Calculated properties

PBE+D3(BJ) gives RbOH [P21/m] a mean Rb-site bond distance (CN = 11) of 3.040 Å.